We ran HSE06 ΔSCF on r2SCAN+rVV10 geometries on a Ta atom (in C10H31N5Ta; bonded to 5 N, and to O of the surface) of reacted Ta(NMe2)5 (turned into C10H31N5Ta (with H from the slab, on O)) on amorphous Al2O3 with 7.2 OH groups/nm² (areal coverage of 0.45 per square nanometer) (remark: not checked against measurements; one small patch, and a learned potential made the glass; the surface is metastable, as it has a lower form; other products may be lower; less sure for a transition metal in a compound) and found that its core-level Ta 4f7/2 binding-energy shift (relative to Ta bonded to 5 N in gaseous Ta(NMe2)5) is 0.50 eV.
When gaseous HfCp2H (name: bis(cyclopentadienyl)hydridohafnium) is calculated with B2GP-PLYP-D3(BJ)//ωB97X-D3(BJ) (remark: not checked against measurements; a ground state's spin is unsure; more diffuse functions might bind the anion more), the adiabatic electron affinity is 0.15 eV and the anion vertical detachment energy is 0.20 eV.
We ran transition-state theory on ωB97M-V//r2SCAN+rVV10 on the reaction O-H* + Hf(NMe2)4 → O-Hf(NMe2)3* + HNMe2 (Hf(NMe2)4 = tetrakis(dimethylamido)hafnium) at a full inhibitor layer of methanesulfonic acid (bound by MeSO3H + OH* → CH3SO3* + H2O; 4.2 per nm²) on amorphous HfO2 with 6.7 OH per nm² (1.19 nm² cell, gas at 10 Pa) (remark: not checked against measurements; a surface atom is drawn up, over an unknown barrier; from a constrained structure, not a true saddle; one patch of a glass that a learned potential made; other bonds change too; the top may be a constrained point on the way into the layer; with estimated vibrations) and found that its lg(r_net / s⁻¹) per site, competing pathways excluded, T = 150 °C is -14.6, its lg(r_net / s⁻¹) per site, competing pathways excluded, T = 250 °C is -13.3 and its lg(r_net / s⁻¹) per site, competing pathways excluded, T = 350 °C is -12.4.
When the reaction NH3* → NH2* + H* on Ru(0001) precovered with 1.9 chd per nm² (1.59 nm² cell, chd: 1,3-cyclohexadiene) is calculated with harmonic transition-state theory on RPBE//rev-vdW-DF2, the log10 of the rate constant of the forward reaction in s⁻¹ at 200 °C is 2.3, the log10 of the rate constant of the forward reaction in s⁻¹ at 300 °C is 4.2, the log10 of the rate constant of the forward reaction in s⁻¹ at 400 °C is 5.6 and the 300 °C reverse rate constant per site at unit coverages, log10(k/s⁻¹) is 1.2.
When the B2/Mo(110) adsorption system is calculated with rev-vdW-DF2, the minimum adsorbate–surface B–Mo distance is 2.12 Å and the adsorbate B–B bond length is 1.59 Å.
When an In atom (bonded to 6 O; 3.96 Å from the defect) at interstitial H (charge +1; as a hydroxyl; nearest metals In at 2.6 Å, In at 2.6 Å, In at 2.7 Å, Ga at 2.8 Å and In at 3.0 Å) in amorphous oxide with a metal composition of In:Ga:Zn = 4:2:3 is calculated with HSE06 on r2SCAN geometries (remark: such values missed their lab check, which had only other elements; a learned potential made the glass), the QCC C_Q for In-115 is 202 MHz.
We ran r2SCAN-D4//ωB97X-D3(BJ) on the product complex in the Mo(SiH3)F4 + HF silylation channel of the gas-phase MoF5 + SiH4 reaction (multiplicity: doublet) (remark: not checked against measurements) and found that its 298 K enthalpy referenced to the isolated reactants is 54.3 kJ/mol.
When the reaction NH3* + Br* → NH2* + HBr* on Si-terminated ZrSi2(021) (axes c < a < b) is calculated with r2SCAN+rVV10//rev-vdW-DF2 (remark: not checked against measurements), the reaction energy for separately adsorbed reactants and products is 1.01 eV.
We ran scalar-relativistic MP2 on the isolated neutral Na–Sc diatomic system (CM-frame energies, classical scattering off the repulsive wall of the lowest electronic state found) (remark: not checked against measurements) and found that its σ_MT(E = 100 eV) is 2.92 Å², its σ_MT(E = 300 eV) is 1.49 Å², its σ_MT(E = 1000 eV) is 0.689 Å² and its σ_MT(E = 3000 eV) is 0.292 Å².
When gaseous SiMe2(iPr) (name: isopropyldimethylsilicon) is calculated with ωB97M-V without VV10//ωB97X-D3(BJ) (remark: not checked against measurements), the mean static electronic polarisability is 14.3 Å³.
When the reaction CHOH* → HCO* + H* on Al/Rh-terminated RhAl(110) is calculated with rev-vdW-DF2 (remark: not checked against measurements), the reaction energy for separately adsorbed reactants and products is -0.74 eV.
We ran transition-state theory on PBE0-D3(BJ) on the gas-phase reaction Ir(MeCp)(chd) + NH3 → Ir(NH2)(chd) + MeCpH (chd: 1,3-cyclohexadiene) (remark: not checked against measurements; the saddle lies below the separated products; the barrier from the reactants' complex may be much higher) and found that its lg(k′/s⁻¹) at 200 °C and 100 Pa coreactant partial pressure, pseudo-first-order is -14.8, its lg(k′/s⁻¹) at 300 °C and 100 Pa coreactant partial pressure, pseudo-first-order is -11.9 and its lg(k′/s⁻¹) at 400 °C and 100 Pa coreactant partial pressure, pseudo-first-order is -9.8.
When amorphous HfSiO4 (a-HfSiO4) is calculated with r2SCAN on r2SCAN+rVV10 cells (remark: a learned potential made the glass), the static dielectric constant is 8.70 and the electronic dielectric constant is 3.03.
We ran HSE06 ΔSCF on r2SCAN+rVV10 geometries on a surface Ge atom (bonded to H and 2 Si, and to F of the adsorbate; level with the adsorbate-free surface's top heavy atom) beside reacted XeF2 (split into Xe (with no bond to the surface), F (on Si) and F (on Ge)) on Si0.5Ge0.5(100)-(2×1), with one H on each dimer atom (coverage 0.82 per nm²) (remark: its lab check passed, but had no case like this; one random arrangement of the alloy; a 3p hole stands in for the 3d one; other products may be lower) and found that its Ge 3d5/2 core-electron binding energy (CEBE) from the adsorbate-free substrate's vacuum level on a scale anchored to one measured line is 34.75 eV and its binding energy offset of the germanium 3d5/2 photoemission peak from the substrate's own peak is 1.06 eV.
When tetragonal (P42/nmc) ZrO2 co-doped with 6.25 at.% La and 6.25 at.% Ta (cation basis) (fully relaxed Zr28La2Ta2O64 supercell, one special quasi-random structure) is calculated with HSE (remark: not checked against measurements), the computed E_gap (counting any defect levels) is 5.61 eV.
We ran harmonic transition-state theory on RPBE//rev-vdW-DF2 on the reaction Al(CH3CH(CH2)CH3)2(hfac)* → Al(CH3CH(CH2)CH3)2* + hfac* on Al-terminated θ-CuAl2(001) (hfac: hexafluoroacetylacetonate) (remark: the surface itself rearranges; DFT didn't follow the whole path) and found that its 300 °C reverse rate constant per site at unit coverages, log10(k/s⁻¹) is 6.1.
We ran PBE0-D3(BJ)//ωB97X-D3(BJ) on the encounter complex for gas-phase formation of Ga(N(CH3)2)(CH3)2 and SiH3CH3 from Ga(CH3)3 and SiH3N(CH3)2 by ligand exchange (multiplicity: singlet) (remark: not checked against measurements) and found that its 298 K enthalpy referenced to the isolated reactants is -64.0 kJ/mol.
We ran scalar-relativistic Hartree-Fock on the isolated neutral Si–Lu diatomic system (lowest-energy state found, with respect to the isolated atoms) (remark: not checked against measurements) and found that its interatomic potential energy U(r) at r = 2 Å is 1.859 eV and its interatomic potential energy U(r) at r = 2.2 Å is -0.329 eV.
We ran PBE0-D3(BJ)//ωB97X-D3(BJ) on gaseous AsOCl (name: chlorooxoarsenic) (remark: not checked against measurements) and found that its vertical IP is 10.86 eV, its IP_ad is 10.60 eV, its vertical electron affinity (VEA) is 1.49 eV, its adiabatic electron affinity is 1.78 eV and its anion vertical detachment energy is 2.00 eV.
When the Σ13 (431)[-111] symmetric tilt grain boundary in CsCl-type RuAl is calculated with LDA + Landauer transport (remark: the same calculation in r2SCAN missed its lab check on pure metals' clean boundaries; its magnetic state is unsure), the Sharvin-corrected specific resistance is 1.05 fΩ m², the electron reflection coefficient R (mean) is 58.9 % and the areal Landauer conductance is 0.5616 ×10¹⁵ S/m².
We ran optB88-vdW//rev-vdW-DF2 on MoOCl3_ad on the Si termination of tetragonal MoSi2(112) already bearing O adatoms at an areal density of 12.1 nm⁻² (slab cell with a surface area of 1.24 nm²) (remark: the same calculation in rev-vdW-DF2 missed its lab check on clean surfaces; the surface itself rearranges; it may split as it lands; an adsorbed state may be short-lived; the layer has a lower arrangement that the search missed; may include a further rebuilding of the surface; it binds differently on the clean surface) and found that its E_ads − E_ads(clean surface), positive if weaker is 2.27 eV.
When the Sb–vacancy pair (E center) in silicon-I (charge -2, spin 1/2, about D3d symmetry, nucleus: Si with 4 Si at 2.36 Å, 3.84 Å from the atom with the most spin, mean of 6 alike) is calculated with HSE (remark: probably depends on the cell's size; sensitive to the k-mesh), the ∫(ρ↑ − ρ↓) dV over the atom's Voronoi cell is 0.002 electrons.
When the reaction N-H* + Ru(EtCp)2 → N-Ru(EtCp)* + EtCpH (Ru(EtCp)2 = bis(ethylcyclopentadienyl)ruthenium) at a full inhibitor layer of acetylacetone (enol) (bound by Hacac + NH2* → C5H7O2* + NH3; 3.4 per nm²), less one molecule per cell, on amorphous Si3N4 surface with 4.3 NH2 nm⁻² and 4.3 NH nm⁻² (10 Pa gas pressure, 1.16 nm² cell) is calculated with transition-state theory on rev-vdW-DF2//r2SCAN+rVV10 (remark: not checked against measurements; its edge-sharing tetrahedra may be unusually reactive; one patch of a glass that a learned potential made; the slab has a lower form; with estimated vibrations), the lg(r_net / s⁻¹) per site, competing pathways excluded, T = 150 °C is -32.0, the lg(r_net / s⁻¹) per site, competing pathways excluded, T = 250 °C is -26.2 and the lg(r_net / s⁻¹) per site, competing pathways excluded, T = 350 °C is -22.2.
When a C atom (in C6H16HfN2; bonded to 3 H and C; one of 2 alike) of reacted Hf(NEtMe)4 (split into C6H16HfN2 (on O and Si) and 2 × C3H8N (on Si)) on dehydrated a-SiO2 (strained, exposed Si sites, 1.4 free OH nm⁻²) (areal coverage of 0.69 per square nanometer) is calculated with PBEsol ΔSCF on r2SCAN+rVV10 geometries (remark: its lab check passed, but had no case like this; one small patch, and a learned potential made the glass; the surface is metastable, as it has a lower form; other products may be lower), the C 1s core-electron binding energy (CEBE) from the adsorbate-free substrate's vacuum level on a scale anchored to one measured line is 290.01 eV.